DFT results

Compound, System, Functional, Average first-shell Rh–Cl distance [angstrom], Average Rh–OH₂ bond length [angstrom], Count of donated hydrogen bonds to outer-sphere water, Count of accepted hydrogen bonds from outer-sphere water
aqueous [RhCl(H2O)5]²⁺, "octahedral, singlet", B3LYP-D4/C-PCM with 12 explicit outer waters, 2.340, 2.060, 9, 3